First-principles data

FrZnBi, (11-20) film, about 9 Å thick, with P for the outermost Bi by HSE06 → EA 2.09 eV
Rb₄IrO₄ (C2/m), neutral O interstitial (Oᵢ), 36-atom cell, from the pure elements by SOGGA (remark: doubtful: it includes the strain energy of another functional's geometry) → E_f -0.59 eV
FeIr₃ (P4/mmm), substitutional Cd impurity at the Ir site (Cd_Ir) (site 1 of 2), 1 in 24 by PBEsol → substitution energy E_sub 1.03 eV
Li₂UTe₃ (C2/m), (010) face, 6.4 Å film by r2SCAN+SOC (remark: doubtful: it includes the strain energy of another functional's geometry) → γ_surf 0.80 J/m2
NbCuAl (I4mm) by PBEsol → cell volume per atom 14.5 A^3/atom
Mn5FeCo6 (Cmmm) by r2SCAN → cell volume per atom 11.5 A^3/atom
HfPtGa₆ (R3̄m) by LDA → DOS within ~0.4 eV of EF 0.309 states/eV per atom
Y3PtAuAgIn3 (P3), neutral H interstitial, 27-atom cell, from the pure elements by PBEsol → E_f -0.46 eV
Ta₄SnC₂As (P6̄m2), (112̄0) face, 4.9 Å film by HSE06 (remark: doubtful: it includes the strain energy of another functional's geometry) → γ_surf 2.27 J/m2
NaLi₂LaP₂ (P3̄m1), (112̄0) face, 6.4 Å film by HSE06 → ionization potential (IP) 4.09 eV
RuSn (Pm3̄m) by HSE06 → theoretical highest occupied to lowest unoccupied eigenvalue gap 0.000 eV
B20 RuSi, substitutional Cr impurity at the Ru site (Cr_Ru), 1 in 16 by r2SCAN → substitution energy E_sub 0.86 eV